Calculated properties

| Compound | Symmetry | System | Theory | Remark | Result |
|---|---|---|---|---|---|
| β-Si₃N₄ | - | Re_{Si}, N↑ − N↓ equivalent to 2 μB at q = -5 and 1 μB at q = -6 | HISS | an unsure charge correction; such values missed their lab check | FWHM at 0 K of the luminescence from hole capture by a centre of charge -6 0.51 eV |
| diamond cubic Si | Fd-3m | B on Si's site next to In on Si's site, net spin 1 μB at charge -1 and 0 μB at charge -2 | DFT-r2SCAN | the pair isn't bound at some charges; such values missed their lab check | luminescence band width at 0 K for capture of an electron by the defect with charge -1 0.14 eV; FWHM at 0 K of the luminescence from hole capture by a centre of charge -2 0.07 eV |
| 4H-SiC | - | As_{Si}–V_{C} pair, hk configuration, Si(h) and C(k) sites, total magnetic moment 0 μ_B for q = +3 and 1 μ_B for q = +2 | DFT-r2SCAN | the pair isn't bound at some charges; such values missed their lab check | luminescence band width at 0 K for capture of an electron by the defect with charge +3 0.35 eV |
| monoclinic HfO2 | P21/c | La on Hf's site next to interstitial H, net spin 1 μB at charge +1 and 0 μB at charge 0, in a metastable form at charge 0 | HISS | such values missed their lab check | luminescence band width at 0 K for capture of an electron by the defect with charge +1 0.64 eV |